DFT results

A pair made of N incorporated on the As sublattice and a Ga vacancy defect in zinc-blende GaAs (charge -3, atom: As with 3 Ga at 2.41 to 2.42 Å, 2.2 Å from the defect) was studied in r2SCAN ΔSCF (remark: such values missed their lab check; one k-point can split like atoms by about 0.3 eV), where its As 3d core-level binding energy shift from the defect-free crystal equals -1.34 eV, its As 3d BE shift due to initial-state effects, relative to the perfect lattice equals -1.33 eV and its final-state term of the As 3d CLS (referenced to the defect-free bulk) equals -0.01 eV.